oxygen vacancy with 2 incorporated fluorine atoms near the interface of amorphous Al2O3 on amorphous InGaZnO4, 6.4 Å into the a-InGaZnO4 from interface 1 by DFT-r2SCAN (remark: one site in one model; the defect moves or rebonds away from this site; a lower structure may be missing; not checked against measurements) -> binding energy of 2 F atoms relative to separate interstitials 6.3 Å into amorphous InGaZnO4 (positive if bound), Fermi level at the amorphous InGaZnO4 valence-band edge -0.94 eV, E_bind (>0 if bound) with respect to 2 separate F_i at 6.3 Å inside a-InGaZnO4, EF at the a-InGaZnO4 mid-gap 0.61 eV